crystal & space group & system & method & net μ$_{spin}$ per cell [Bohr magnetons] & maximum spin magnetic moment on a single atom [Bohr magnetons] \\
\hline
hafnium germanate & I4$_1$/a & As dopant on a Ge site (As$_{Ge}$), 25% As doping & DFT (PBEsol) & 1 & 0.180 \\